When Ag2Cs3Cl5 (#123) is calculated with DFT (LDA), the volume is 25 Å³/atom.